Simulation summary

| crystal | symmetry | theory | result |
|---|---|---|---|
| C14H8N2O4 | Pc | r²SCAN + spin-orbit coupling | spin splitting of the valence band 0.00 meV; energy separation of the spin-split conduction bands 0.00 meV |
| NaLaNb4O12 | I4/mmm | r²SCAN + spin-orbit coupling | spin splitting of the valence band 0.00 meV; linear-in-k valence-band spin-splitting parameter 0.00 eV Å; energy separation of the spin-split conduction bands 0.00 meV; spin-splitting parameter α of the conduction band 0.00 eV Å |
| potassium niobium oxide | Amm2 | r²SCAN + spin-orbit coupling | spin splitting of the valence band 0.00 meV; energy separation of the spin-split conduction bands 0.00 meV |
| ScLiTeS4 | Imma | r²SCAN + spin-orbit coupling | spin splitting of the valence band 0.00 meV; linear-in-k valence-band spin-splitting parameter 0.00 eV Å; energy separation of the spin-split conduction bands 0.00 meV; spin-splitting parameter α of the conduction band 0.00 eV Å |
| HfSrF6 | P21/c | r²SCAN + spin-orbit coupling | spin splitting of the valence band 0.00 meV; linear-in-k valence-band spin-splitting parameter 0.00 eV Å; energy separation of the spin-split conduction bands 0.00 meV; spin-splitting parameter α of the conduction band 0.00 eV Å |
| C5H6ClN3O3 | P21/c | r²SCAN + spin-orbit coupling | spin splitting of the valence band 0.00 meV; linear-in-k valence-band spin-splitting parameter 0.00 eV Å; energy separation of the spin-split conduction bands 0.00 meV; spin-splitting parameter α of the conduction band 0.00 eV Å |
| Ag2SiSe3 | P21/c | r²SCAN + spin-orbit coupling | spin splitting of the valence band 0.00 meV; linear-in-k valence-band spin-splitting parameter 0.00 eV Å; energy separation of the spin-split conduction bands 0.00 meV; spin-splitting parameter α of the conduction band 0.00 eV Å |
| difluorobenzene | P21/c | r²SCAN + spin-orbit coupling | spin splitting of the valence band 0.00 meV; linear-in-k valence-band spin-splitting parameter 0.00 eV Å; energy separation of the spin-split conduction bands 0.00 meV; spin-splitting parameter α of the conduction band 0.00 eV Å |
| MgInF5 | C2/c | r²SCAN + spin-orbit coupling | spin splitting of the valence band 0.00 meV; linear-in-k valence-band spin-splitting parameter 0.00 eV Å; energy separation of the spin-split conduction bands 0.00 meV; spin-splitting parameter α of the conduction band 0.00 eV Å |
| BiGaNi2Zr2 | I-42d | r²SCAN + spin-orbit coupling | spin splitting of the valence band 0.00 meV; energy separation of the spin-split conduction bands 12 meV; spin-splitting parameter α of the conduction band 0.29 eV Å |
| Ni5Nb3Sb5 | C2 | r²SCAN + spin-orbit coupling | spin splitting of the valence band 7 meV; linear-in-k valence-band spin-splitting parameter 0.14 eV Å; energy separation of the spin-split conduction bands 13 meV |
| portlandite slaked lime | - | r²SCAN + spin-orbit coupling | spin splitting of the valence band 0.00 meV; linear-in-k valence-band spin-splitting parameter 0.00 eV Å; energy separation of the spin-split conduction bands 0.00 meV; spin-splitting parameter α of the conduction band 0.00 eV Å |
| potassium magnesium chloride | P4/mbm | r²SCAN + spin-orbit coupling | spin splitting of the valence band 0.00 meV; linear-in-k valence-band spin-splitting parameter 0.00 eV Å; energy separation of the spin-split conduction bands 0.00 meV; spin-splitting parameter α of the conduction band 0.00 eV Å |
| BiCa2SrN | P4/mmm | r²SCAN + spin-orbit coupling | spin splitting of the valence band 0.00 meV; linear-in-k valence-band spin-splitting parameter 0.00 eV Å; energy separation of the spin-split conduction bands 0.00 meV; spin-splitting parameter α of the conduction band 0.00 eV Å |
| AgLaGe2S6 | C2/c | r²SCAN + spin-orbit coupling | spin splitting of the valence band 0.00 meV; linear-in-k valence-band spin-splitting parameter 0.00 eV Å; energy separation of the spin-split conduction bands 0.00 meV; spin-splitting parameter α of the conduction band 0.00 eV Å |
| AlCa3P3 | Pnma | r²SCAN + spin-orbit coupling | spin splitting of the valence band 0.00 meV; linear-in-k valence-band spin-splitting parameter 0.00 eV Å; energy separation of the spin-split conduction bands 0.00 meV; spin-splitting parameter α of the conduction band 0.00 eV Å |
| ZnCaSrSbAs | Cmc21 | r²SCAN + spin-orbit coupling | spin splitting of the valence band 4 meV; linear-in-k valence-band spin-splitting parameter 0.23 eV Å; energy separation of the spin-split conduction bands 7 meV; spin-splitting parameter α of the conduction band 0.46 eV Å |
| SbI3Cl8 | P-1 | r²SCAN + spin-orbit coupling | spin splitting of the valence band 0.00 meV; linear-in-k valence-band spin-splitting parameter 0.00 eV Å; energy separation of the spin-split conduction bands 0.00 meV; spin-splitting parameter α of the conduction band 0.00 eV Å |
| InAg2LiCl6 | R3 | r²SCAN + spin-orbit coupling | spin splitting of the valence band 27 meV; linear-in-k valence-band spin-splitting parameter 0.16 eV Å; energy separation of the spin-split conduction bands 0.00 meV |
| Na2LiAsBr6 | R3 | r²SCAN + spin-orbit coupling | spin splitting of the valence band 20 meV; energy separation of the spin-split conduction bands 22 meV; spin-splitting parameter α of the conduction band 0.16 eV Å |
| CdNa2SiS4 | I-4 | r²SCAN + spin-orbit coupling | spin splitting of the valence band 0.00 meV; energy separation of the spin-split conduction bands 0.00 meV |
| Zn3Sr2As2O2 | I4/mmm | r²SCAN + spin-orbit coupling | spin splitting of the valence band 0.00 meV; linear-in-k valence-band spin-splitting parameter 0.00 eV Å; energy separation of the spin-split conduction bands 0.00 meV; spin-splitting parameter α of the conduction band 0.00 eV Å |
| SrMg3GeN4 | I41/a | r²SCAN + spin-orbit coupling | spin splitting of the valence band 0.00 meV; linear-in-k valence-band spin-splitting parameter 0.00 eV Å; energy separation of the spin-split conduction bands 0.00 meV; spin-splitting parameter α of the conduction band 0.00 eV Å |
| Zn2PbF6 | P-31m | r²SCAN + spin-orbit coupling | spin splitting of the valence band 0.00 meV; linear-in-k valence-band spin-splitting parameter 0.00 eV Å; energy separation of the spin-split conduction bands 0.00 meV; spin-splitting parameter α of the conduction band 0.00 eV Å |
| ScPS4 | P21/c | r²SCAN + spin-orbit coupling | spin splitting of the valence band 0.00 meV; linear-in-k valence-band spin-splitting parameter 0.00 eV Å; energy separation of the spin-split conduction bands 0.00 meV; spin-splitting parameter α of the conduction band 0.00 eV Å |
| C8H6Br4 | P-1 | r²SCAN + spin-orbit coupling | spin splitting of the valence band 0.00 meV; linear-in-k valence-band spin-splitting parameter 0.00 eV Å; energy separation of the spin-split conduction bands 0.00 meV; spin-splitting parameter α of the conduction band 0.00 eV Å |
| Zr3Pt3As4 | I-43d | r²SCAN + spin-orbit coupling | spin splitting of the valence band 72 meV; energy separation of the spin-split conduction bands 2 meV |
| Tc2RaO8 | C2/m | r²SCAN + spin-orbit coupling | spin splitting of the valence band 0.00 meV; linear-in-k valence-band spin-splitting parameter 0.00 eV Å; energy separation of the spin-split conduction bands 0.00 meV; spin-splitting parameter α of the conduction band 0.00 eV Å |
| MgK2H2F2 | I4/mmm | r²SCAN + spin-orbit coupling | spin splitting of the valence band 0.00 meV; linear-in-k valence-band spin-splitting parameter 0.00 eV Å; energy separation of the spin-split conduction bands 0.00 meV; spin-splitting parameter α of the conduction band 0.00 eV Å |
| RbSeS2 | P1 | r²SCAN + spin-orbit coupling | spin splitting of the valence band 48 meV; energy separation of the spin-split conduction bands 4 meV; spin-splitting parameter α of the conduction band 0.20 eV Å |
| AcNF | C2/m | r²SCAN + spin-orbit coupling | spin splitting of the valence band 0.00 meV; linear-in-k valence-band spin-splitting parameter 0.00 eV Å; energy separation of the spin-split conduction bands 0.00 meV; spin-splitting parameter α of the conduction band 0.00 eV Å |
| Ba5As4 | Cmce | r²SCAN + spin-orbit coupling | spin splitting of the valence band 0.00 meV; linear-in-k valence-band spin-splitting parameter 0.00 eV Å; energy separation of the spin-split conduction bands 0.00 meV; spin-splitting parameter α of the conduction band 0.00 eV Å |